DFT-LDA predicts that rutile HfO2 (P42/mnm) (remark: doubtful: it includes the strain energy of another functional's geometry) has an energy per atom referenced to the P21/c structure of 75.78 meV/atom.